Calculated properties

Compound, Symmetry, Method, Remark, Result
tetragonal Ag2BeS4Si, I-42m, BEEF-vdW, -, Debye temperature (elastic) 310.4 K
SrNi2F6, P-31m, DFT (r2SCAN), doubtful, effective mass of electrons 6.41 m_0